First-principles data

When ScNbSn (P4/nmm) is calculated with PBEsol, the E_form is -0.48 eV atom⁻¹. We ran WC on ordered Ta0.5Nb0.5AsO5 (Amm2) and found that its E_form is -1.86 eV atom⁻¹. When CaO4 (P2/m) is calculated with r2SCAN+D3(BJ), the E_form is -1.06 eV atom⁻¹. When NaRhO2 (Fd-3m) is calculated with r²SCAN, the E_form is -1.39 eV atom⁻¹. When MgIn2GeN4 (I-42m) is calculated with TM, the E_form is -0.30 eV atom⁻¹. We ran r²SCAN on ThIn2F6 (P-62m) and found that its E_form is -3.23 eV atom⁻¹. When Pb7S3Se4 (R3m) is calculated with PET-OMAD-S (machine-learned potential), the E_form is -0.54 eV atom⁻¹. We ran PBEsol on InAl7N5AsP2 (Pm) and found that its E_form is -0.66 eV atom⁻¹. When Cd3TeS2 (C2) is calculated with optB88-vdW, the E_form is -0.59 eV atom⁻¹. When Ti3FeRh2 (P4/mmm) is calculated with PET-OMat-S (machine-learned potential), the E_form is -0.63 eV atom⁻¹. We ran HSE06 on Cs2MoOF5 (I4mm) and found that its E_form is -2.78 eV atom⁻¹. When ordered Hg0.5Zn0.5Se (Pmc21) is calculated with r²SCAN, the E_form is -0.53 eV atom⁻¹. When Ba2CdS3 (Immm) is calculated with r²SCAN, the E_form is -1.78 eV atom⁻¹. We ran PBEsol on In3BN2P2 (P-4m2) and found that its E_form is 0.03 eV atom⁻¹. When PbSi3Ge4 (Pm) is calculated with PET-OMat-S (machine-learned potential), the E_form is 0.14 eV atom⁻¹. We ran rSCAN on Ge3PbC4 (P-6m2) (remark: doubtful: it includes the strain energy of another functional's geometry) and found that its E_form is 1.29 eV atom⁻¹. When Pd3TeS3Se2 (Cm) is calculated with HSE06, the E_form is -0.24 eV atom⁻¹. We ran BLYP on Al3B2P3N2 (R3m) (remark: doubtful: it includes the strain energy of another functional's geometry) and found that its E_form is -0.36 eV atom⁻¹. When MgLaNi2Ga2 (P-3m1) is calculated with PET-OMat-S (machine-learned potential), the E_form is -0.48 eV atom⁻¹. We ran rSCAN on TiZrGe (Pmm2) (remark: doubtful: it includes the strain energy of another functional's geometry) and found that its E_form is -0.66 eV atom⁻¹. When ScSe (P-6m2) is calculated with SevenNet-0 (machine-learned potential), the E_form is -1.56 eV atom⁻¹. We ran OFR2 on Co3CuAl2 (P4mm) and found that its E_form is -0.23 eV atom⁻¹. We ran LDA on WTi2S2Se4 (Cm) (remark: doubtful: it includes the strain energy of another functional's geometry) and found that its E_form is -0.95 eV atom⁻¹. When HfNb2Si2C5 (R3m) is calculated with HSE06, the E_form is 0.03 eV atom⁻¹. We ran PBEsol+D3(BJ) on BaAg2SnS3Se (P1) (remark: doubtful: it includes the strain energy of another functional's geometry) and found that its E_form is -0.83 eV atom⁻¹. When Ga2Al4P5As (P3m1) is calculated with SevenNet-0 (machine-learned potential), the E_form is -0.55 eV atom⁻¹. We ran PBEsol+D3(BJ) on ordered GaP0.75Sb0.25 (I-42m) and found that its E_form is -0.25 eV atom⁻¹. When Ti2Mo2C3 (I4/mmm) is calculated with PBEsol, the E_form is -0.46 eV atom⁻¹. When CdZn4S4Se (R3m) is calculated with LDA, the E_form is -0.81 eV atom⁻¹. We ran r2SCAN+D3(BJ) on In2Sb2Te3Se3 (Pm) and found that its E_form is -0.35 eV atom⁻¹. When Na4Br2IClF4 (Amm2) is calculated with LDA, the E_form is -2.06 eV atom⁻¹. We ran PBEsol on HfZrNi4B4 (Cmmm) and found that its E_form is -0.70 eV atom⁻¹.